Calculated properties

Ta₂WCu (P4/mmm, No. 123) was studied in DFT-r2SCAN, where its V_zz at the Cu nucleus equals -0.63 ×10²¹ V/m², its EFG asymmetry parameter η at the Cu site equals 0.00, its modulus of the copper nuclear quadrupole coupling e²Qq/h equals 3.36 MHz and its highest ν_NQR(Cu) equals 1.68 MHz.

BaIrSn2 (Cmcm) was studied in DFT-r2SCAN, where its V_zz at the Ba nucleus equals -11.6 ×10²¹ V/m², its EFG asymmetry parameter η at the Ba site equals 0.78, its modulus of the barium nuclear quadrupole coupling e²Qq/h equals 66.4 MHz, its highest ν_NQR(Ba) equals 36.5 MHz, its V_zz at the Sn nucleus equals 10.1 ×10²¹ V/m² and its EFG asymmetry parameter η at the Sn site equals 0.45.

AuAsP₂O₈ (C2/m, No. 12) was studied in DFT-r2SCAN, where its V_zz at the As nucleus equals -2.57 ×10²¹ V/m², its EFG asymmetry parameter η at the As site equals 0.39, its modulus of the arsenic nuclear quadrupole coupling e²Qq/h equals 19.3 MHz, its highest ν_NQR(As) equals 9.89 MHz, its V_zz at the P nucleus equals -4.21 ×10²¹ V/m² and its EFG asymmetry parameter η at the P site equals 0.33.

Within DFT-r2SCAN, Ca₂RuPdSn₄ (Amm2, No. 38) is found to have a V_zz at the Ru nucleus of -4.42 ×10²¹ V/m², an EFG asymmetry parameter η at the Ru site of 0.58, a modulus of the ruthenium nuclear quadrupole coupling e²Qq/h of 49.2 MHz, a highest ν_NQR(Ru) of 13.9 MHz, a V_zz at the Pd nucleus of 3.37 ×10²¹ V/m² and an EFG asymmetry parameter η at the Pd site of 0.71.

Sr₈Au₂N (C2/m, No. 12) was studied in r²SCAN+rVV10, where its V_zz at the N nucleus equals -1.34 ×10²¹ V/m², its EFG asymmetry parameter η at the N site equals 0.24, its modulus of the nitrogen nuclear quadrupole coupling e²Qq/h equals 0.663 MHz and its highest ν_NQR(N) equals 0.537 MHz.

Within r²SCAN+rVV10, SrCu₂F₈ (C2/m, No. 12) is found to have a V_zz at the Sr nucleus of 7.77 ×10²¹ V/m², an EFG asymmetry parameter η at the Sr site of 0.33, a modulus of the strontium nuclear quadrupole coupling e²Qq/h of 57.3 MHz, a highest ν_NQR(Sr) of 9.47 MHz, a V_zz at the Cu nucleus of -26.6 ×10²¹ V/m² and an EFG asymmetry parameter η at the Cu site of 0.01.

Within DFT-r2SCAN, CoCu₂ (Cmcm, No. 63) is found to have a V_zz at the Co nucleus of 4.01 ×10²¹ V/m², an EFG asymmetry parameter η at the Co site of 0.71, a modulus of the cobalt nuclear quadrupole coupling e²Qq/h of 40.8 MHz and a highest ν_NQR(Co) of 8.27 MHz.

Within DFT-r2SCAN, Rb2Zn(SeO4)2·6H2O (P21/c) is found to have a V_zz at the Rb nucleus of 1.87 ×10²¹ V/m², an EFG asymmetry parameter η at the Rb site of 0.73, a modulus of the rubidium nuclear quadrupole coupling e²Qq/h of 6.04 MHz, a highest ν_NQR(Rb) of 3.28 MHz, a V_zz at the Zn nucleus of -3.51 ×10²¹ V/m² and an EFG asymmetry parameter η at the Zn site of 0.25.

Within r²SCAN+rVV10, Ag2MgSnSe4 (I-4) is found to have a V_zz at the Se nucleus of 27.7 ×10²¹ V/m² and an EFG asymmetry parameter η at the Se site of 0.07.

V₄WRu₃ (Pmmm, No. 47) was studied in DFT-r2SCAN, where its V_zz at the W nucleus equals -17.8 ×10²¹ V/m² and its EFG asymmetry parameter η at the W site equals 0.24.

C₂₁H₁₅BrOS (P1̄, No. 2) was studied in r²SCAN+rVV10, where its V_zz at the O nucleus equals 14.6 ×10²¹ V/m², its EFG asymmetry parameter η at the O site equals 0.38, its modulus of the oxygen nuclear quadrupole coupling e²Qq/h equals 9.03 MHz, its highest ν_NQR(O) equals 2.64 MHz, its V_zz at the S nucleus equals -27.1 ×10²¹ V/m² and its EFG asymmetry parameter η at the S site equals 0.64.

Y₄Rh₂Zn₅ (P2/m, No. 10) was studied in DFT-r2SCAN, where its V_zz at the Rh nucleus equals 11.6 ×10²¹ V/m² and its EFG asymmetry parameter η at the Rh site equals 0.81.